First-principles data

crystal & space group & system & theory & lattice constant a [Å] & lattice constant b [Å] & lattice constant c [Å] & density [g/cm³] & mean distance to the nearest neighbour [Å] & shortest distance from Si to its first shell of neighbours [Å] \\
\hline
ordered Hf$_{0.5}$Ti$_{0.5}$Si$_2$ & Amm2 & uniaxial [100] strain of -1.2% & GGA-PBEsol & 3.556 & 3.598 & 13.93 & 6.314 & 2.511 & 2.391 \\
ordered Zr$_{0.5}$Ti$_{0.5}$Si & Pmn2$_1$ & under 5 GPa pressure & GGA-PBE & 3.691 & 6.683 & 5.132 & 5.122 & 2.518 & 2.417 \\